Computed values

HSE run on Li2CePuSe4 (P2/m) finished: calculated minimum direct band gap = 2.18 eV
HSE run on monoclinic Np2ScNa3Se6 (C2/m, No. 12) finished: calculated minimum direct band gap = 1.70 eV
HSE run on cubic ScCoLa2O6 (Fm-3m, No. 225) finished: calculated minimum direct band gap = 4.65 eV, calculated band gap in the presence of spin-orbit coupling = 4.17 eV
HSE run on tetragonal distrontium rhodate (I41/acd, No. 142) finished: calculated minimum direct band gap = 1.35 eV